CaGeTe2 (space group No. 227)
functional: LDA
remark: doubtful: it includes the strain energy of another functional's geometry
formation energy: -0.9 eV per atom

TiBi (space group No. 194), started as P63/mmc
functional: LDA
remark: doubtful: it includes the strain energy of another functional's geometry
formation energy: -0.1 eV per atom

K2RbAsF6 (space group No. 225)
functional: HSE06
formation energy: -2.5 eV per atom

Y2Pt10Cd3Ga (space group No. 38)
functional: r2SCAN
formation energy: -0.7 eV per atom